Simulation summary

compound; symmetry; case; method; γ_surf [J/m2]
MgCd2ZnS4; R3m; (11-20) surface, 6.0 Å film; DFT-HSE06; 0.47
Y2ZrZn3; #164; (10-10)-oriented surface, 8.4 Å film; PET-OMAD-S (machine-learned potential); 1.23
PtNiSi; P4/nmm; (100) surface, 12.4 Å film; DFT-PBEsol; 2.09
SrZn2In; R3m; (11-20) surface, 8.8 Å film; PET-OMat-S (machine-learned potential); 0.57